Crystal & Space group & Case & Method & Remark & Result \\
\hline
ZrIrCo4 & #216 & Ni atom occupying a Co lattice site (Ni_Co), 1 in every 16 substituted & PBEsol+DMFT & - & largest local d moment surviving at long times in the paramagnet 0.682 μ_B; largest instantaneous d-shell magnetic moment 1.563 μ_B \\
NaBa3Ru2O9 & #194 & Sb atom occupying a Ru lattice site (Sb_Ru), 1 in every 4 substituted & PBEsol+DMFT & not the ground state & largest local d moment surviving at long times in the paramagnet 1.893 μ_B; largest instantaneous d-shell magnetic moment 2.352 μ_B \\
CrCuAl2 & #123 & - & PBEsol+DMFT & - & largest local d moment surviving at long times in the paramagnet 1.764 μ_B; largest instantaneous d-shell magnetic moment 2.555 μ_B \\
LT-TiPtGe & - & - & PBEsol+DMFT & - & largest local d moment surviving at long times in the paramagnet 0.041 μ_B; largest instantaneous d-shell magnetic moment 1.573 μ_B \\
HfIrCoIn & #216 & - & PBEsol+DMFT & - & largest local d moment surviving at long times in the paramagnet 0.784 μ_B; largest instantaneous d-shell magnetic moment 1.544 μ_B; mass enhancement m*/m 2.466 \\
Sc2VInN & #123 & neutral In vacancy defect (Va_In), cell size N_atoms = 30 & PBEsol+DMFT & - & largest local d moment surviving at long times in the paramagnet 1.859 μ_B; largest instantaneous d-shell magnetic moment 2.483 μ_B \\
HoNiGe2 & #63 & - & PBEsol+DMFT & - & largest local d moment surviving at long times in the paramagnet 0.028 μ_B; largest instantaneous d-shell magnetic moment 0.974 μ_B; mass enhancement m*/m 1.085 \\
chalcopyrite AgGaS2 & I-42d & Mo substituting for Ga, 1 in 10 & PBEsol+DMFT & - & largest local d moment surviving at long times in the paramagnet 0.864 μ_B; largest instantaneous d-shell magnetic moment 1.638 μ_B \\
manganese(II) nitride & #139 & - & PBEsol+DMFT & - & largest local d moment surviving at long times in the paramagnet 2.839 μ_B; largest instantaneous d-shell magnetic moment 3.214 μ_B \\
SrMnTeO6 & #149 & - & PBEsol+DMFT & - & largest local d moment surviving at long times in the paramagnet 2.965 μ_B; largest instantaneous d-shell magnetic moment 3.165 μ_B \\
Y2MnAuC & #123 & O atom occupying a C lattice site (O_C), 1 in every 6 substituted & PBEsol+DMFT & - & largest local d moment surviving at long times in the paramagnet 3.166 μ_B; largest instantaneous d-shell magnetic moment 3.405 μ_B \\
Sr2RhPtN & #123 & O atom occupying a N lattice site (O_N), with 25% oxygen & PBEsol+DMFT & - & largest local d moment surviving at long times in the paramagnet 0.143 μ_B; largest instantaneous d-shell magnetic moment 1.210 μ_B \\